YbCu2Si2(100) surface (No. 139), 5.9 Å slab
functional: GGA-PBEsol
surface energy: 1.71 J/m2

Si2N2O (Cmc21), W substituting for Si, 1 in 24
functional: GGA-PBEsol
net spin moment of the cell: 2 μB

MgIn2GeO6 (No. 146), neutral In_{Mg}, relative to the pure elements, supercell of 40 atoms
functional: r²SCAN
formation energy: 4.32 eV

Sc8Ni6InSn (P2/m)
functional: HSEsol+SOC
remark: doubtful: the cell and its end members may not have kept one structure
energy of mixing from Sc4Ni3In and Sc4Ni3Sn in the R-3m structure: -1.074 meV/atom

Ca4Zn3In (I4/mmm), (100) surface, 13.0 Å film
functional: N12
remark: doubtful: it includes the strain energy of another functional's geometry
surface energy: 0.78 J/m2

CrRu5(010) surface (No. 8), 6.7 Å slab
functional: r²SCAN
remark: doubtful
magnetic moment: 0.00 μB/atom

L12 VPd3, Pt_{Pd}, substituted fraction x = 1/24
functional: r²SCAN
remark: doubtful
net spin moment of the cell: 10.83 μB

Ti2Rh8Zn3InGa2 (No. 139)
functional: SG4
density of states within about 0.4 eV of the Fermi level: 0.260 states/eV per atom

AuAsO4 (No. 15)
functional: GGA-PBEsol
remark: doubtful: it relaxed to a cell whose proportions differ from the given one's by over 8%
electron effective mass: 1.81 m_e

TaNbVW9 (Imm2)
functional: optB88-vdW
remark: doubtful: it includes the strain energy of another functional's geometry
energy of mixing from NbV2W9 and Ta2NbW9 in the Immm structure: 3.170 meV/atom

CaLa2Cu2Al7 (No. 12), neutral Cu_{La}, relative to the pure elements, supercell of 36 atoms
functional: r²SCAN
formation energy: 2.25 eV

5H-CaAlSi, Cd_{Ca} (site 3 of 3), substituted fraction x = 1/15
functional: LDA
density of states within about 0.4 eV of the Fermi level: 0.343 states/eV per atom